Calculated properties

When an isolated pair of neutral Li and Mn atoms (lowest electronic state found, spin-unrestricted) is calculated with scalar-relativistic MP2 (remark: less sure, as one determinant describes the pair poorly; unlike r2SCAN's), the twice the total spin projection (2S_z) at 1.3 Å is 2.
We ran HSE06 on r2SCAN+rVV10 geometries on the (110) 180° DW in polar Pca21-phase Hf0.5Zr0.5O2 (with the tetragonal pattern reversed and the polar layers in register, cations ordered in planes that alternate along c) (remark: not checked against measurements) and found that its domain wall energy per unit area is 202.2 mJ/m² and its DW motion barrier for a uniform one-step displacement of the whole wall, O confined to its cation tetrahedron is 542.7 mJ/m².
We ran r2SCAN meta-GGA on Te-doped antipolar orthorhombic Pbca HfO2 with 3.12% of the cation sites occupied by Te (stress-free, one quasi-random Hf31TeO64 cell) (remark: not checked against measurements) and found that its relative energy with respect to the ferroelectric Pca2_1 phase is -11.2 meV per formula unit.
When polar orthorhombic (Pca21) ZrO2 with Gd on 6.25% of the cation sites and F on 3.12% of the anion sites (stress-free, one quasi-random Zr30Gd2O62F2 cell, uniform polarization reversal with oxygen crossing the cation planes, through Pbcm) is calculated with HSE06 on r2SCAN+rVV10 geometries (remark: not checked against measurements), the polarization reversal barrier is 166.9 meV per formula unit.
We ran transition-state theory on r2SCAN+rVV10 on the reaction N-H* + HfCl4 → N-HfCl3* + HCl at a full inhibitor layer of hexafluoroacetylacetone (enol) (bound by Hhfac + NH2* → C5HO2F6* + NH3; 1.7 per nm²), less one molecule per cell, on amorphous Si3N4 film surface with NH2 and NH site densities of 4.3 and 4.3 nm⁻², respectively (1.16 nm² cell, gas at 10 Pa) (remark: not checked against measurements; an unconfirmed saddle; its edge-sharing tetrahedra may be unusually reactive; one patch of a glass that a learned potential made; the slab has a lower form; with estimated vibrations) and found that its common logarithm of the net per-site reaction rate in s⁻¹ at 150 °C, competition from other reactions ignored is -3.7, its common logarithm of the net per-site reaction rate in s⁻¹ at 250 °C, competition from other reactions ignored is -0.3 and its common logarithm of the net per-site reaction rate in s⁻¹ at 350 °C, competition from other reactions ignored is 1.9.
We ran PBEsol on r2SCAN+rVV10 geometries on a free-standing (110) slab of monoclinic (P21/c) HfO2 with 8 cation layers (with 1 × (O replaced by NH) on each face per 38 Å² cell) (remark: not checked against measurements) and found that its specific surface energy (mean of both faces, relative to the crystal and free NH3 and H2O at 0 K) is 1.98 J m⁻², its E_rel w.r.t. bulk monoclinic P21/c, NH3(g) and H2O(g) at 0 K is 584.3 meV per cation and its reaction energy ΔE per replacement of O with NH on the pristine film, consuming NH3 and releasing H2O (negative if favourable) is 1.057 eV.
When aluminum-doped HfO2, antipolar orthorhombic phase (Pbca), 6.25% of cation sites doped, 1.56% of oxygen sites vacant as compensation (clamped to the polar phase's (111) plane at -2% biaxial strain, in its own lowest orientation, one quasi-random Hf30Al2O63 cell) is calculated with HSE06 on r2SCAN+rVV10 geometries (remark: not checked against measurements; the polar phase is strongly distorted), the energy relative to the polar orthorhombic Pca2_1 film is 16.2 meV per formula unit.
When a Ga vacancy with added H near the interface of amorphous HfO2 on amorphous InGa3Zn2O8 (3.0 Å into the amorphous InGa3Zn2O8 from interface 1) is calculated with HSE06 hybrid DFT (remark: one site in one model; includes a wider rearrangement of the stack; not checked against measurements), the EB, positive when bound, relative to interstitial H 4.9 Å deep in amorphous InGa3Zn2O8, EF = E_CBM of amorphous InGa3Zn2O8 is 0.67 eV.